Simulation summary

Compound  Symmetry  Method  Energy of formation [eV per atom]
Pd25Cu6TlS14  Cm  DFT (r2SCAN)  -0.31
Ta4AlS8  P6_3/mmc  DFT (r2SCAN)  -1.26
AgLuS2  R-3m  DFT (r2SCAN)  -1.48
Bi2Mg7NiO11  Aem2  r2SCAN+U  -2.44
C6O11S  P2_1  r2SCAN+rVV10  -1.23
PdCo4Y8Si4H3I7  Cm  DFT (r2SCAN)  -0.91
ordered ZnGa0.75Al1.25O4  P1  hybrid DFT (HSE06)  -2.41
Ba2Ca3Si2N6  C2/c  DFT (r2SCAN)  -1.27